{"formula": "Si(110) with a single hydrogen atom chemisorbed on each first-layer silicon atom", "case": "etch step (*Si)(*SiH)2SiBr + HF(g) → (*Si)(*SiH)SiBrF + *SiH2 (HF breaking the Si-Si chain bond), 1.25 nm² slab model", "xc": "transition-state theory on RPBE//r²SCAN+rVV10", "remark": "r2SCAN+rVV10 missed its lab check on barriers", "log10(r/s⁻¹) for barrier crossing per vacant site from the gas at 1 Torr and 25 °C": -35.0, "log10(r/s⁻¹) for barrier crossing per vacant site from the gas at 1 Torr and 250 °C": -18.7, "log10(r/s⁻¹) for barrier crossing per vacant site from the gas at 1 Torr and 600 °C": -9.9}
{"formula": "α-cristobalite SiO2(101) at a surface fluorine density of 4.9 nm⁻²", "case": "ligand transfer F* + Zn(CH3)2 → CH3* + ZnF(CH3), which hands CH3 to a top Si atom (originally bonded to 3 O and 1 F), A = 1.63 nm² per surface cell", "xc": "transition-state theory on RPBE//r²SCAN+rVV10", "remark": "r2SCAN+rVV10 missed its lab check on barriers", "log10(rate/s⁻¹) per free site, from the gas at 1 Torr and 150 °C": -20.9, "log10(rate/s⁻¹) per free site, from the gas at 1 Torr and 250 °C": -16.7, "log10(rate/s⁻¹) per free site, from the gas at 1 Torr and 350 °C": -13.9}
{"formula": "Ge(110) with a single hydrogen atom chemisorbed on each first-layer germanium atom", "case": "etch step (*Ge)(*GeH)2GeH + HF(g) → (*GeH)2GeHF + *GeH (HF breaking the Ge-Ge back bond), 1.36 nm² slab model", "xc": "transition-state theory on HSE06-D3(BJ)//r²SCAN+rVV10", "remark": "r2SCAN+rVV10 missed its lab check on barriers", "log10(r/s⁻¹) for barrier crossing per vacant site from the gas at 1 Torr and 25 °C": -25.8, "log10(r/s⁻¹) for barrier crossing per vacant site from the gas at 1 Torr and 250 °C": -13.3, "log10(r/s⁻¹) for barrier crossing per vacant site from the gas at 1 Torr and 600 °C": -6.6, "log10 of the elementary-step rate constant in s⁻¹ from the adsorbed state at T = 25 °C": -19.0}
{"formula": "Si0.5Ge0.5(100)-(2×1), with one H on each dimer atom", "case": "etch step (*Si)2(*SiH)GeF + HF(g) → (*Si)(*SiH)GeF2 + *SiH (HF breaking the Ge-Si back bond), at a site where one Ge atom starts bonded to F at 1.76, Si at 2.40, Si at 2.41, Si at 2.45 Å, 1.22 nm² cell", "xc": "transition-state theory on ωB97M-V//r²SCAN+rVV10", "remark": "r2SCAN+rVV10 missed its lab check on barriers; one random arrangement of the alloy", "log10(rate/s⁻¹) per free site, from the gas at 1 Torr and 25 °C": -21.4, "log10(rate/s⁻¹) per free site, from the gas at 1 Torr and 250 °C": -10.9, "log10(rate/s⁻¹) per free site, from the gas at 1 Torr and 600 °C": -5.2, "log10 k_ads→TS (s⁻¹) at 25 °C, adsorbed state as reactant": -20.2, "log10 k_ads→TS (s⁻¹) at 250 °C, adsorbed state as reactant": -6.1, "log10 k_ads→TS (s⁻¹) at 600 °C, adsorbed state as reactant": 1.4}
{"formula": "clean (001) surface of silicon with 2×1 periodicity", "case": "reaction PH3(g) → PH2* + H* (dissociative adsorption; PH2 goes to the Si atom and H to the As atom) at the two atoms of one dimer (bare Si and bare As), lateral cell area of 2.36 nm²", "xc": "transition-state theory on HSE06-D3(BJ)//r²SCAN+rVV10", "remark": "r2SCAN+rVV10 missed its lab check on barriers; a higher saddle may lie on the way; its electronic state is in doubt", "log10(rate/s⁻¹) per free site from the gas at 1 Torr, 400 °C": 2.0, "log10(rate/s⁻¹) per free site from the gas at 1 Torr, 600 °C": 2.2, "log10(rate/s⁻¹) per free site from the gas at 1 Torr, 800 °C": 2.3, "log10(rate/s⁻¹) per free site from the gas at 1 Torr, 1000 °C": 2.4}
{"formula": "β-Si3N4(0001) with 6.0 Cl and 6.0 NH per nm²", "case": "etch step (*N)2(*NH)SiCl + H2O(g) → (*N)2(*NH)Si(OH) + HCl(g) (H2O replacing Cl), 1.50 nm² cell", "xc": "transition-state theory on HSE06-D3(BJ)//r²SCAN+rVV10", "remark": "r2SCAN+rVV10 missed its lab check on barriers", "log10(r/s⁻¹) for barrier crossing per vacant site from the gas at 1 Torr and 25 °C": -20.7, "log10(r/s⁻¹) for barrier crossing per vacant site from the gas at 1 Torr and 250 °C": -11.1, "log10(r/s⁻¹) for barrier crossing per vacant site from the gas at 1 Torr and 600 °C": -5.9, "log10 of the elementary-step rate constant in s⁻¹ from the adsorbed state at T = 25 °C": -14.3}
{"formula": "YF3(010)", "case": "ligand transfer F* + BCl3 → Cl* + BFCl2, which hands Cl to a top Y atom (originally bonded to 8 F), 1.66 nm² cell", "xc": "transition-state theory on rev-vdW-DF2//r²SCAN+rVV10", "remark": "r2SCAN+rVV10 missed its lab check on barriers; a lower path may exist; the products lie above the transition state; the saddle may be that of another motion", "log10(rate/s⁻¹) per free site, from the gas at 1 Torr and 250 °C": 4.4, "log10(rate/s⁻¹) per free site, from the gas at 1 Torr and 350 °C": 3.8, "log10 k_ads→TS (s⁻¹) at 150 °C, adsorbed state as reactant": 9.6, "log10 k_ads→TS (s⁻¹) at 250 °C, adsorbed state as reactant": 10.1, "log10 k_ads→TS (s⁻¹) at 350 °C, adsorbed state as reactant": 10.5}
{"formula": "clean GaAs(001)-c(4×4)β", "case": "reaction Ga(CH3)3(g) → Ga(CH3)2* + CH3* (dissociative adsorption) at the two atoms of one dimer (bare As and bare As), the dimer is the middle one of its block, 1.28 nm² cell", "xc": "transition-state theory on rev-vdW-DF2//r²SCAN+rVV10", "remark": "r2SCAN+rVV10 missed its lab check on barriers", "log10(rate/s⁻¹) per free site from the gas at 1 Torr, 400 °C": -7.0, "log10(rate/s⁻¹) per free site from the gas at 1 Torr, 550 °C": -5.6, "log10(rate/s⁻¹) per free site from the gas at 1 Torr, 700 °C": -4.7, "log10 k_ads→TS (k in s⁻¹) at 400 °C": 2.1, "log10 k_ads→TS (k in s⁻¹) at 550 °C": 3.9, "log10 k_ads→TS (k in s⁻¹) at 700 °C": 5.2}
{"formula": "clean AlN (11-20)", "case": "reaction SiH4(g) → SiH3* + H* (dissociative adsorption; SiH3 goes to the N atom and H to the Al atom) at two bonded surface atoms (bare Al and bare N), lateral cell area of 1.07 nm²", "xc": "transition-state theory on RPBE//r²SCAN+rVV10", "remark": "r2SCAN+rVV10 missed its lab check on barriers", "log10(rate/s⁻¹) per free site from the gas at 1 Torr, 1100 °C": 1.9, "log10(rate/s⁻¹) per free site from the gas at 1 Torr, 1350 °C": 2.0, "log10(rate/s⁻¹) per free site from the gas at 1 Torr, 1600 °C": 2.0}
{"formula": "fluorinated beta-Ga2O3(010), 11.6 F/nm²", "case": "ligand transfer F* + SiHCl(CH3)2 → Cl* + SiHF(CH3)2, which hands Cl to a top Ga atom (originally bonded to 3 F and 2 O), A = 1.37 nm² per surface cell", "xc": "transition-state theory on ωB97M-V//r²SCAN+rVV10", "remark": "r2SCAN+rVV10 missed its lab check on barriers; the surface is metastable, as it has a lower form", "log10(rate/s⁻¹) per free site, from the gas at 1 Torr and 250 °C": 3.9, "log10(rate/s⁻¹) per free site, from the gas at 1 Torr and 350 °C": 3.2, "log10 k_ads→TS (s⁻¹) at 150 °C, adsorbed state as reactant": 5.3, "log10 k_ads→TS (s⁻¹) at 250 °C, adsorbed state as reactant": 6.5, "log10 k_ads→TS (s⁻¹) at 350 °C, adsorbed state as reactant": 7.3}
{"formula": "bare InP(110)", "case": "reaction SiH4(g) → SiH3* + H* (dissociative adsorption; SiH3 goes to the P atom and H to the In atom) at two bonded surface atoms (bare In and bare P), lateral cell size 1.47 nm²", "xc": "transition-state theory on rev-vdW-DF2//r²SCAN+rVV10", "remark": "r2SCAN+rVV10 missed its lab check on barriers", "log10(r/s⁻¹) per free site from the gas at 1 Torr and 400 °C": -3.6, "log10(r/s⁻¹) per free site from the gas at 1 Torr and 550 °C": -2.3, "log10(r/s⁻¹) per free site from the gas at 1 Torr and 700 °C": -1.4, "log10 surface reaction rate constant (s⁻¹, from the adsorbed state, 400 °C)": 3.2, "log10 surface reaction rate constant (s⁻¹, from the adsorbed state, 550 °C)": 4.8, "log10 surface reaction rate constant (s⁻¹, from the adsorbed state, 700 °C)": 5.9}